Calculated properties

GGA-PBEsol run on Mn2CuAu3 (space group Cmmm), +2.4% shear strain between [001] and [100] finished: net spin moment = 0.0 μB/atom
r2SCAN+rVV10 run on rhombohedral SnMn2ZnO6 (space group R3), AFM, alternating (0001) planes finished: net spin moment = 0.2 μB/atom
r2SCAN+SOC run on monoclinic LiAu6Fe2 (space group C2/m) finished: net spin moment = 0.7 μB/atom
DFT-LDA run on trigonal In3Au3Co3Cu (space group P3m1) finished: net spin moment = 0.2 μB/atom
r²SCAN run on hexagonal Co5NiGe3 (space group P6_3/mcm) finished: net spin moment = 0.3 μB/atom
GGA-PBEsol run on monoclinic Ni2Pd2CoMn (space group P2/m) finished: net spin moment = 1.2 μB/atom
HSE06+D3(BJ) run on VOF2 (space group Imm2), spins 90° spiral finished: net spin moment = 0.0 μB/atom
WC run on monoclinic Ni5AgCo2 (space group P2), under biaxial strain of +1.5% in the (001) plane finished: net spin moment = 0.8 μB/atom
GGA-PBEsol run on monoclinic Co4KRbTe4 (space group C2/m), AFM, alternating (110) planes finished: net spin moment = 0.0 μB/atom
SCAN run on trigonal FeRbO6I (space group P312), under 20 GPa pressure finished: net spin moment = 0.2 μB/atom
SCAN+rVV10 run on rhombohedral BiAm (space group R-3m) finished: net spin moment = 0.0 μB/atom
DFT-LDA run on rhombohedral VBaBr6 (space group R-3) finished: net spin moment = 0.1 μB/atom
GGA-PBEsol run on hexagonal CuPdCo4 (space group P-6), +1.6% [11-20] uniaxial strain finished: net spin moment = 1.2 μB/atom
HSE run on Co2NiCu (space group P21/m), -1.5% uniaxial strain along [100] (remark: doubtful: the cells may be in different spin or electronic states, so their differences needn't come from the stated change) finished: net spin moment = 1.2 μB/atom
HSE run on Ba2MnSe4 (space group Fmmm), -2% uniaxial strain along [100] (remark: not the ground state) finished: net spin moment = 0.0 μB/atom
r²SCAN run on LaCoZn3 (space group Pm-3m), at 15 GPa finished: net spin moment = 0.1 μB/atom